First-principles data

Compound & Space group & System & Method & Result \\
\hline
Ta$_{4}$AlGe & I422 & - & PET-OMAD-S (machine-learned potential) & elastic constant C44 112.2 GPa; Poisson's ratio (Hill average) 0.286; longitudinal speed of sound in a polycrystal 4.729 km/s; transverse speed of sound in a polycrystal 2.587 km/s; elastic Debye temperature 336.7 K \\
Ge$_{4}$Si$_{5}$C$_{3}$ & Pm & at 8 GPa & HSE & volume 14.9 Å³ per atom \\